Simulation summary

In2CuAgSeS3 (space group No. 1)
functional: PBEsol
bulk modulus B0: 66 GPa

C4F12P2 (space group No. 2)
functional: rVV10
bulk modulus B0: 12 GPa

ZnBr3 (space group No. 5)
functional: PET-OMAD-S (machine-learned potential)
bulk modulus B0: 5 GPa

La3YTeSe3At4 (space group Cm)
functional: rVV10
bulk modulus B0: 25 GPa

Al5RhY (space group No. 123)
functional: MACE-MPA-0 (machine-learned potential)
bulk modulus B0: 103 GPa

ordered PbSi0.5Ge0.5C (space group No. 156)
functional: PET-MAD-S 1.6 (machine-learned potential)
bulk modulus B0: 55 GPa

Ta2AlScO8 (space group No. 65)
functional: MACE-MPA-0 (machine-learned potential)
bulk modulus B0: 190 GPa

SnZn2Se4 (space group No. 82)
functional: PBEsol
bulk modulus B0: 39 GPa